| Formula | Symmetry | Functional | Result |
|---|---|---|---|
| Rb₂Sr₂TeO₆ | C2/m | r2SCAN meta-GGA | mean Bader charge (Rb) 0.85 e; mean Bader charge (Sr) 1.59 e; mean Bader charge (Te) 3.32 e; mean Bader charge (O) -1.37 e |
| HoAuSn | P63mc | r2SCAN meta-GGA | bulk modulus 88 GPa |